Simulation summary

compound & system & theory & remark & P-31 A_iso for the atom with the most unpaired spin in the -1 charge state [MHz] \\
\hline
N_3≡P configuration, P substituting for the dangling-bond Si, near the interface of Si3N4 on the polar GaN faces & 5.1 Å into the amorphous Si3N4 from interface 2, the N face, (000-1), of GaN against Si3N4 & HSE06 & one site in one model; this method missed its lab check & 70.6 \\